DFT results

Crystal  Symmetry  Case  Functional  Remark  Result
elemental silicon-I  -  vacancy–Au complex (VSi–AuSi), charge -1, atom: Au with 6 Si at 2.65 to 2.66 Å, part of the defect  PBEsol ΔSCF on r²SCAN geometries  such values missed their lab check, which had only other elements; the reference defect: the ground state's spin is unsure; one k-point can split like atoms by about 0.3 eV; the frozen core may make Au's shifts too large; less sure, as charge may have moved towards the hole  ΔE_B(Au 4f) relative to Au_Si (q = -1) 0.47 eV
baddeleyite-type hafnium(IV) oxide  -  Au in an interstitial position (Au_i), charge +3, atom: Au with 4 O at 1.98 to 1.99 Å and 2 Hf at 2.64 Å, part of the defect  HSE06 ΔSCF on r²SCAN geometries  such values missed their lab check, which had only other elements; the frozen core may make Au's shifts too large  ΔE_B(Au 4f) relative to Au_Hf (q = -3) 5.12 eV
β-Ga2O3  C2/m  Au on Ga's site, charge 0, on the Ga site with 6 O at 1.94 to 2.07 Å, atom: Au with 6 O at 2.00 to 2.49 Å, part of the defect  PBEsol ΔSCF on r²SCAN geometries  such values missed their lab check, which had only other elements; the frozen core may make Au's shifts too large; less sure, as charge may have moved towards the hole  ΔE_B(Au 4f) relative to Au_Ga (q = -2) 2.69 eV
ordered Hf0.5Zr0.5O2  Pc  substitutional Au on the Hf site (AuHf), polar orthorhombic phase, Hf and Zr in alternate (001) planes, charge +1, atom: Au with 6 O at 2.00 to 2.09 Å, part of the defect  PBEsol ΔSCF on r²SCAN geometries  such values missed their lab check, which had only other elements; the frozen core may make Au's shifts too large; less sure, as charge may have moved towards the hole  ΔE_B(Au 4f) relative to Au_Hf (q = -3) 4.21 eV